{"formula": "SrHOBr", "sg": "P63mc", "xc": "SevenNet-0 (machine-learned potential)", "formation energy [eV atom⁻¹]": -2.1}
{"formula": "La3RhAl3Sn2", "sg": "P-62m", "xc": "SevenNet-0 (machine-learned potential)", "elastic constant C44 [GPa]": 26.04, "polycrystalline Poisson's ratio ν (Hill average)": 0.405, "polycrystalline longitudinal sound velocity [km/s]": 3.551, "isotropic aggregate V_S [km/s]": 1.421, "elastic Debye temperature θ_D [K]": 164.5}
{"formula": "CeSbTe", "sg": "#129", "xc": "LDA", "DOS within ~0.2 eV of E_F [states/eV per atom]": 3.469, "spin polarization ratio near the Fermi energy [%]": 83.30, "max. atomic spin moment m_s [μ_B]": 0.582}
{"formula": "Sc3Cu2Ga9", "sg": "Immm", "xc": "r2SCAN", "DOS within ~0.4 eV of E_F [states/eV per atom]": 0.322}
{"formula": "cubic perovskite Cl3MnTl", "sg": "#221", "case": "neutral interstitial Li, 30-atom cell, from the pure elements", "xc": "PBEsol", "remark": "doubtful", "energy of formation [eV]": 0.0}
{"formula": "Ga4La2PtZn3", "sg": "#115", "case": "neutral Ga interstitial, 30-atom cell, from the pure elements", "xc": "r2SCAN", "energy of formation [eV]": 1.4}
{"formula": "Ge7Sn3", "sg": "#119", "case": "neutral Sn vacancy (next to 4 Sn), 30-atom cell", "xc": "PBEsol", "DOS within ~0.4 eV of E_F [states/eV per atom]": 0.168}
{"formula": "CaLa2In", "sg": "P4/mmm", "case": "neutral Ca vacancy, 32-atom cell, from the pure elements", "xc": "PBEsol", "energy of formation [eV]": 0.8}